DFT results

rev-vdW-DF2 run on Cu_1 on clean RuO2(110) finished: adatom–O bond length (shortest) at the lowest-barrier diffusion transition state = 1.98 Å, perpendicular height at the transition state for the most favourable hop, referenced to the clean surface's highest atom = 0.84 Å, q_Bader at the saddle point of the easiest hop = 0.70 e, abs(m_s) of the adatom from Hirshfeld partitioning, saddle point of the lowest-barrier hop = 0.01 Bohr magnetons
r2SCAN+rVV10 run on Ru_1 on clean MgO(100) finished: adatom–O bond length (shortest) at the lowest-barrier diffusion transition state = 2.50 Å, perpendicular height at the transition state for the most favourable hop, referenced to the clean surface's highest atom = 2.09 Å, q_Bader at the saddle point of the easiest hop = -0.14 e, abs(m_s) of the adatom from Hirshfeld partitioning, saddle point of the lowest-barrier hop = 3.60 Bohr magnetons
r2SCAN+rVV10 run on adsorbed Ti monomer on TiN(111) precovered with one monolayer of O in the positions of the next N atoms (remark: an idealized termination) finished: nearest-neighbour distance to O at the preferred adsorption site = 1.90 Å, perpendicular height over the clean surface's highest atom, in the most favorable site = 1.06 Å, net atomic charge from Bader analysis at the most stable site = 1.64 e, abs(m_s) of the adatom from Hirshfeld partitioning, lowest-energy adsorption site = 0.93 Bohr magnetons
r2SCAN+rVV10 run on a single O adatom on bare α-Al2O3(0001) finished: nearest-neighbour distance to O at the preferred adsorption site = 1.53 Å, perpendicular height over the clean surface's highest atom, in the most favorable site = 1.29 Å, net atomic charge from Bader analysis at the most stable site = -0.70 e, abs(m_s) of the adatom from Hirshfeld partitioning, lowest-energy adsorption site = 0.00 Bohr magnetons
r2SCAN+rVV10 run on single Pt adatom on Pt(111) at an O coverage of 0.25 ML (remark: the adatom is metastable, as it's lower once it enters or rearranges the surface; the program warned about an electronic state; the added element's arrangement is assumed) finished: nearest-neighbour distance to O at the preferred adsorption site = 1.89 Å, perpendicular height over the clean surface's highest atom, in the most favorable site = 0.73 Å, net atomic charge from Bader analysis at the most stable site = 0.38 e, abs(m_s) of the adatom from Hirshfeld partitioning, lowest-energy adsorption site = 0.00 Bohr magnetons
r2SCAN+rVV10 run on Zn (isolated adatom) on ZrO2 (monoclinic, bare (-111) face) finished: nearest-neighbour distance to O at the preferred adsorption site = 2.10 Å, perpendicular height over the clean surface's highest atom, in the most favorable site = 1.09 Å, net atomic charge from Bader analysis at the most stable site = 0.10 e, abs(m_s) of the adatom from Hirshfeld partitioning, lowest-energy adsorption site = 0.00 Bohr magnetons
r2SCAN+rVV10 run on a single Cu adatom on bare wurtzite ZnO(10-10) finished: adatom–O bond length (shortest) at the lowest-barrier diffusion transition state = 2.17 Å, perpendicular height at the transition state for the most favourable hop, referenced to the clean surface's highest atom = 1.09 Å, q_Bader at the saddle point of the easiest hop = 0.32 e, abs(m_s) of the adatom from Hirshfeld partitioning, saddle point of the lowest-barrier hop = 0.35 Bohr magnetons